First-principles data

Ho2OsGe2 (holmium osmium germanide) (C2/m, no. 12) | r2SCAN | volume-normalised absorption cross-section of a small spherical particle in water over 400–700 nm: 12 μm²/μm³ | volume-normalised absorption cross-section of a small spherical particle in water over 700–1350 nm: 5.0 μm²/μm³
Sn2Sb (tin antimonide) (I4/mmm, no. 139) | r²SCAN+rVV10 | volume-normalised absorption cross-section of a small spherical particle in water over 400–700 nm: 4.7 μm²/μm³ | volume-normalised absorption cross-section of a small spherical particle in water over 700–1350 nm: 1.8 μm²/μm³
Ca-Pd-Bi compound Ca2Pd3Bi2 (C2/m, no. 12) | r2SCAN | volume-normalised absorption cross-section of a small spherical particle in water over 400–700 nm: 20 μm²/μm³ | volume-normalised absorption cross-section of a small spherical particle in water over 700–1350 nm: 7.0 μm²/μm³
Pd-Al compound PdAl2 (Fm-3m, no. 225) | r2SCAN | volume-normalised absorption cross-section of a small spherical particle in water over 400–700 nm: 39 μm²/μm³ | volume-normalised absorption cross-section of a small spherical particle in water over 700–1350 nm: 0.97 μm²/μm³
W-Pd-Zn compound WPd12Zn3 (P4/mmm, no. 123) | r2SCAN | volume-normalised absorption cross-section of a small spherical particle in water over 400–700 nm: 13 μm²/μm³ | volume-normalised absorption cross-section of a small spherical particle in water over 700–1350 nm: 3.3 μm²/μm³
Sr-Mg-Bi compound Sr3Mg2Bi4 (C2/m, no. 12) | r²SCAN+rVV10 | volume-normalised absorption cross-section of a small spherical particle in water over 400–700 nm: 12 μm²/μm³ | volume-normalised absorption cross-section of a small spherical particle in water over 700–1350 nm: 6.5 μm²/μm³
P2Te (C2/m) | r²SCAN+rVV10 | volume-normalised absorption cross-section of a small spherical particle in water over 400–700 nm: 14 μm²/μm³ | volume-normalised absorption cross-section of a small spherical particle in water over 700–1350 nm: 5.5 μm²/μm³
Zr6CoAu2 (P-62m) | r2SCAN | volume-normalised absorption cross-section of a small spherical particle in water over 400–700 nm: 15 μm²/μm³ | volume-normalised absorption cross-section of a small spherical particle in water over 700–1350 nm: 4.9 μm²/μm³
La-Mg-Al compound LaMgAl3 (I-4m2, no. 119) | r2SCAN | volume-normalised absorption cross-section of a small spherical particle in water over 400–700 nm: 11 μm²/μm³ | volume-normalised absorption cross-section of a small spherical particle in water over 700–1350 nm: 4.3 μm²/μm³
BaBi2Sb (barium bismuth antimonide) (C2/m, no. 12) | r²SCAN+rVV10 | volume-normalised absorption cross-section of a small spherical particle in water over 400–700 nm: 12 μm²/μm³ | volume-normalised absorption cross-section of a small spherical particle in water over 700–1350 nm: 4.3 μm²/μm³
Gd-Pd compound GdPd3 (Pm-3m, no. 221) | r2SCAN | volume-normalised absorption cross-section of a small spherical particle in water over 400–700 nm: 7.5 μm²/μm³ | volume-normalised absorption cross-section of a small spherical particle in water over 700–1350 nm: 6.7 μm²/μm³
Mg-Zn-Ga compound Mg5ZnGa4 (P4/mmm, no. 123) | r2SCAN | volume-normalised absorption cross-section of a small spherical particle in water over 400–700 nm: 11 μm²/μm³ | volume-normalised absorption cross-section of a small spherical particle in water over 700–1350 nm: 0.53 μm²/μm³
Ca-Pd-Au compound Ca2Pd5Au4 (Fmmm, no. 69) | r2SCAN | volume-normalised absorption cross-section of a small spherical particle in water over 400–700 nm: 20 μm²/μm³ | volume-normalised absorption cross-section of a small spherical particle in water over 700–1350 nm: 5.7 μm²/μm³
In-Sn-Bi compound In3SnBi (C2/m, no. 12) | r²SCAN+rVV10 | volume-normalised absorption cross-section of a small spherical particle in water over 400–700 nm: 6.0 μm²/μm³ | volume-normalised absorption cross-section of a small spherical particle in water over 700–1350 nm: 1.4 μm²/μm³
Ca3Ni4Cu2 (C2/m) | r2SCAN | volume-normalised absorption cross-section of a small spherical particle in water over 400–700 nm: 19 μm²/μm³ | volume-normalised absorption cross-section of a small spherical particle in water over 700–1350 nm: 5.2 μm²/μm³
Hf6MoIn5 (Cmmm) | r2SCAN | volume-normalised absorption cross-section of a small spherical particle in water over 400–700 nm: 12 μm²/μm³ | volume-normalised absorption cross-section of a small spherical particle in water over 700–1350 nm: 5.2 μm²/μm³